DFT results

Calculations on the reaction CH3F* → CH3* + F* on Ni-terminated δ-Ni2Si(100) (axes b < a < c) with r²SCAN+rVV10//rev-vdW-DF2 (remark: not checked against measurements) yield a reaction energy at infinite separation of the adsorbed species of -1.41 eV.